First-principles data

Q: What does DD-PBE0 on HSE06 geometries give for a complex of an interstitial Cu atom and a Sn-on-Hf substitution in m-hafnium dioxide (charge +2, spin 1/2, about C1 symmetry, nucleus: Cu with 4 O at 1.90 to 1.93 Å, 1 Sn at 2.53 Å and 1 Hf at 2.56 Å, part of the defect and with the most spin) (remark: transition-metal guests' couplings missed their lab check; the orbital term is left out, and may be large)?
A: The ⁶³Cu anisotropic hyperfine constant b (A∥ = a + 2b) is -255 MHz.

Q: What does HSE06 give for a complex of an interstitial Cu atom and a Ga-on-Al substitution in alpha-aluminium oxide (#167) (charge 0, spin 1/2, about C3 symmetry, nucleus: Cu with 1 Ga at 2.10 Å, 6 O at 2.12 to 2.17 Å and 1 Al at 2.28 Å, part of the defect, 2.1 Å from the atom with the most spin) (remark: transition-metal guests' couplings missed their lab check; this charge is never the stable one; the orbital term is left out, and may be large)?
A: The ⁶³Cu anisotropic hyperfine constant b (A∥ = a + 2b) is 79.9 MHz.

Q: What does DD-PBE0 on HSE06 geometries give for a complex of an interstitial Cu atom and a Sn-on-Si substitution in quartz (silicon dioxide) (#154) (charge +2, spin 1/2, about C1 symmetry, nucleus: Cu with 4 O at 1.87 to 2.22 Å, part of the defect and with the most spin) (remark: transition-metal guests' couplings missed their lab check; the orbital term is left out, and may be large)?
A: The ⁶³Cu anisotropic hyperfine constant b (A∥ = a + 2b) is 307 MHz.